Calculated properties

| Crystal | Case | Functional | Hf–N(leaving group) Wiberg bond index | Partial charge on the central Hf from IAO population analysis [e] | IAO-derived partial atomic charge on the N being displaced [e] |
|---|---|---|---|---|---|
| third transition state in the aqueous cleavage of the Hf-N bond of HfF3-NHHf(OH)3 (a cluster model of the oxidised surface of a nitride of Hf) by H2O2 (keeping its O-O bond) | 3 further explicit waters, etchant at 1 mol/L, a path on which the metal first binds the new group; at this point: Hf-N breaks | ωB97M-V/SMD//B3LYP-D4 | 0.07 | 1.89 | -0.97 |